DFT results

compound  space group  method  elastic stiffness constant C33 [GPa]  elastic stiffness constant C44 [GPa]  elastic stiffness constant C66 [GPa]  experiment
galena (PbS)  Fm3̄m, #225  PBE0  138  21.8  21.8  C44 = 25 GPa (galena, single crystal, 298 K)